First-principles data

With r2SCAN+rVV10, we obtain for Zr3CO4 (R-3m, no. 166) a formation energy of -3.0 eV/atom.

With r2SCAN+U+rVV10, we obtain for VN2O7 (P-1, no. 2) a formation energy of -0.9 eV/atom.

Calculations on GaScO (P2_1/c, no. 14) with r2SCAN yield a formation energy of -2.3 eV/atom.

Calculations on CaFeO3 (P63/mmc) with r2SCAN+U yield a formation energy of -2.1 eV/atom.

With r2SCAN, we obtain for Sr5O4 (P-3m1) a formation energy of -2.6 eV/atom.

With r2SCAN+rVV10, we obtain for Sc2O5Se (P-1, no. 2) a formation energy of -2.7 eV/atom.

Calculations on Ta4Sn2MnLi2S9 (R3m, no. 160) with r2SCAN+rVV10 yield a formation energy of -1.2 eV/atom.

Calculations on Ag3Cu4O8 (P-1) with r2SCAN yield a formation energy of -0.5 eV/atom.

With r2SCAN, we obtain for BaAlO4 (P-3m1, no. 164) a formation energy of -2.3 eV/atom.

Calculations on AlLaSr2O5 (P2_1/c, no. 14) with r2SCAN yield a formation energy of -3.3 eV/atom.

Calculations on SnAlN (P3m1, no. 156) with r2SCAN+rVV10 yield a formation energy of -1.0 eV/atom.

With r2SCAN, we obtain for La2Ge2VN5 (P-42_1m, no. 113) a formation energy of -1.0 eV/atom.

With r2SCAN+U, we obtain for Cu2NaO2 (C2/m, no. 12) a formation energy of -1.1 eV/atom.

With r2SCAN+rVV10, we obtain for Ta2AgYTe6 (P-1, no. 2) a formation energy of -0.6 eV/atom.

Calculations on Ti3ScCu3O9 (P3, no. 143) with r2SCAN yield a formation energy of -2.5 eV/atom.

Calculations on SnCd3P2S2 (P-4m2, no. 115) with r2SCAN+rVV10 yield a formation energy of -0.5 eV/atom.